Formula & Space group & Case & Method & Remark & Result \\
\hline
hexagonal Os & #194 & freestanding 0.55-nm-diameter nanowire oriented along the [10$\bar{1}$0] direction, 8 atoms per unit cell, T = 300 K, transport along the wire axis & PBEsol on rescaled r2SCAN geometries & not checked against measurements; functionals differ widely on its moments; its moments gain little, and may vanish with more k-points & ballistic electrical conductance for a chemical potential shift of -0.2 eV 2.69 G₀; ballistic electrical conductance for a chemical potential shift of -0.1 eV 3.77 G₀; ballistic electrical conductance for a chemical potential shift of +0.1 eV 4.83 G₀; ballistic electrical conductance for a chemical potential shift of +0.2 eV 4.85 G₀ \\
cubic IrAl & #221 & freestanding 0.59-nm-diameter nanowire oriented along the [100] direction, 6 atoms per unit cell, composition Al$_{3}$Ir$_{3}$, T = 300 K, transport along the wire axis & PBEsol on rescaled r2SCAN geometries & not checked against measurements; functionals differ widely on its moments; its moments gain little, and may vanish with more k-points & ballistic conductance 4.98 G₀; ballistic conductance per unit cross-sectional area 1.44 ×10¹⁵ S/m²; area-normalized ballistic conductance relative to bulk 4.20; relative conductivity σ/σ$_{bulk}$ (constant-τ approximation, same τ for both) 2.48 \\
orthorhombic Ni$_{2}$Si & #62 & freestanding 0.57-nm-diameter nanowire oriented along the [010] direction, 9 atoms per unit cell, composition Ni$_{6}$Si$_{3}$, T = 300 K, transport along the wire axis & PBEsol on rescaled r2SCAN geometries & not checked against measurements & ballistic electrical conductance for a chemical potential shift of -0.2 eV 2.59 G₀; ballistic electrical conductance for a chemical potential shift of -0.1 eV 2.89 G₀; ballistic electrical conductance for a chemical potential shift of +0.1 eV 1.58 G₀; ballistic electrical conductance for a chemical potential shift of +0.2 eV 3.92 G₀ \\
cubic Al$_{3}$Sc & #221 & freestanding 0.65-nm-diameter nanowire oriented along the [100] direction, 8 atoms per unit cell, composition Al$_{6}$Sc$_{2}$, T = 300 K, transport along the wire axis & PBEsol on rescaled r2SCAN geometries & not checked against measurements & ballistic conductance 3.73 G₀; ballistic conductance per unit cross-sectional area 0.872 ×10¹⁵ S/m²; area-normalized ballistic conductance relative to bulk 1.49; relative conductivity σ/σ$_{bulk}$ (constant-τ approximation, same τ for both) 0.747 \\